| formula | symmetry | theory | result | lab value |
|---|---|---|---|---|
| CsRb2(BH4)3 | Imm2, No. 44 | r²SCAN | cell volume per atom 17 Å³/atom | - |
| cinnabar (HgS) | P3121 | r2SCAN+rVV10 | mass density 8.11 g/cm3; E_hull (compound itself excluded from the hull) -158 meV atom⁻¹; cohesion energy 2.15 eV/atom | density 8.1 g/cm³ (trigonal, red, 293 K); HgS (phase not stated): cohesive energy 398.3 kJ/mol, or 2.064 eV per atom (enthalpy of atomisation at 298 K) |
| Tl3AsO4 | Imm2, No. 44 | r²SCAN | formation energy per atom -1.2 eV/atom | - |
| CuAlGeTe4 | I-4, No. 82 | r2SCAN+rVV10 | lattice contribution to the thermal conductivity along the least conducting axis at 300 K, calculated by solving the BTE with the r²SCAN functional 4.87 W m⁻¹ K⁻¹; off-diagonal share of the lattice thermal conductivity at 300 K from r2SCAN Boltzmann transport 1 %; average phonon linewidth-to-frequency ratio at 300 K from the Boltzmann transport equation with r2SCAN 1.4 %; max-to-min anisotropy ratio of the phonon thermal conductivity at 300 K from r²SCAN BTE calculations 1.15; MFP below which phonons contribute 50% of κ_lat at 300 K (r²SCAN, BTE) 78.5 nm; directionally averaged lattice thermal conductivity κ_l at 300 K for a monoisotopic composition (Peierls–Boltzmann equation, r2SCAN) 5.50 W m⁻¹ K⁻¹ | - |
| NaTaSeS | P3m1, No. 156 | r²SCAN | cell volume per atom 19 Å³/atom | - |
| Na2PdBr6 | P-31m, No. 162 | r2SCAN+rVV10 | formation energy per atom -0.9 eV/atom | - |
| Zr2SnC MAX phase | P63/mmc, No. 194 | PBEsol, Reuss's bound at 300 K | bulk modulus in the Reuss approximation at 300 K calculated with the PBEsol functional 134.7 GPa | - |
| Li3Hg | Fm-3m, No. 225 | r²SCAN | magnetic moment per atom 0.0 μ_B/atom | - |